First-principles data

We ran r2SCAN+rVV10 on the AuSn(10-11) [P63/mmc]/Ca2Ge(100) [Pnma] interface (remark: this method failed a lab check: work of separation) and found that its interfacial work of separation is 1.91 J/m2.
We ran r2SCAN+rVV10 on the AlSb(110) [F-43m]/CaSnO3(100) [Pnma] interface and found that its interfacial work of separation is 1.56 J/m2, its shortest distance across the interface is 1.72 Å and its interface dipole Δ is -0.39 eV.
We ran r2SCAN+rVV10 with dielectric-dependent hybrid r2SCAN band edges on the AlAs(110) [F-43m]/AlInP2(112) [P-4m2] [zincblende (110)] interface, lattice match 4 (remark: this method missed its lab check) and found that its ΔEv (AlAs relative to AlInP2) is 0.05 eV and its ΔEc (AlAs relative to AlInP2) is -0.08 eV.
When TiO2(101) (rutile structure) with a Pd(001) overlayer is calculated with r2SCAN+rVV10, the equilibrium interfacial distance d0 is 1.76 Å.
We ran r2SCAN+rVV10 on In2O3(01−12) (corundum structure) with a Ba(110) overlayer and found that its equilibrium interfacial distance d0 is 0.37 Å.
We ran r2SCAN+rVV10 with HSE06 band edges on NbAs2(001) [C2/m] on SiGe(110) [F-43m] (remark: this method failed a lab check: a barrier's change between two metals on one substrate) and found that its Ec − EF at the interface is 0.85 eV and its EF − Ev at the interface is 0.16 eV.
We ran r2SCAN+rVV10 with HSE06 band edges on the FeGa3(111) [P42/mnm]/MgB4(100) [Pnma] interface and found that its ΔEv (FeGa3 relative to MgB4) is -1.15 eV and its ΔEc (FeGa3 relative to MgB4) is -0.90 eV.
We ran r2SCAN+rVV10 with HSE06 band edges on the Sr3SiO(100) [Pnma]/ZrO2(110) [Fm-3m] interface and found that its ΔEv (Sr3SiO relative to ZrO2) is 4.00 eV and its ΔEc (Sr3SiO relative to ZrO2) is -0.31 eV.
We ran r2SCAN+rVV10 on the Ba3P4(010) [Fdd2]/Ge(110) [Fd-3m] interface and found that its interfacial work of separation is 1.12 J/m2, its shortest distance across the interface is 2.39 Å and its interface dipole Δ is -1.79 eV.
We ran r2SCAN with hybrid band edges on amorphous Al0.8Zr0.2O1.6 on 4H-SiC (remark: a learned potential made the glass; this method failed a lab check: barrier for electrons) and found that its conduction band discontinuity (Al0.8Zr0.2O1.6 relative to 4H-SiC) is 1.226 eV.
We ran r2SCAN with HSE06 band edges on the ScB2/Ge(111) contact (remark: this method failed its lab check) and found that its Ec − EF at the interface is 0.34 eV and its EF − Ev at the interface is 0.31 eV.
When Al0.875Ga0.125As0.9375Sb0.0625/Al0.6875Ga0.3125As on GaAs(110) is calculated with HSE06+SOC, the ΔEc (Al0.6875Ga0.3125As relative to Al0.875Ga0.125As0.9375Sb0.0625) is 0.134 eV, the ΔEv (Al0.875Ga0.125As0.9375Sb0.0625 relative to Al0.6875Ga0.3125As) is 0.057 eV, the calculated band gap Eg of Al0.875Ga0.125As0.9375Sb0.0625 is 1.759 eV and the calculated band gap Eg of Al0.6875Ga0.3125As is 1.950 eV.
We ran r2SCAN+rVV10 on Cmcm V2B3(010) on I41/amd Zr9S2(001) and found that its interfacial work of separation is 4.87 J/m2, its shortest distance across the interface is 2.49 Å and its work function of V2B3 minus that of Zr9S2 is 0.27 eV.
When I4/mcm SrS2(112) on P41212 SiO2(100) is calculated with r2SCAN+rVV10, the shortest distance across the interface is 2.13 Å.
When the Ge/Si(111) interface is calculated with r2SCAN, the ΔEv (Ge relative to Si) is 0.84 eV and the ΔEc (Ge relative to Si) is 0.27 eV.
We ran r2SCAN+rVV10 with HSE06 band edges on the InGaZnO4(11-20) [R3m]/SiO2(10-10) [P3221] interface and found that its ΔEv (InGaZnO4 relative to SiO2) is 0.94 eV and its ΔEc (InGaZnO4 relative to SiO2) is -3.94 eV.